DFT results

[HSE06] tetragonal ordered Sc0.2Al0.8N (I-4m2, no. 119) (remark: doubtful: it includes the strain energy of another functional's geometry): energy of formation = -1.48 eV per atom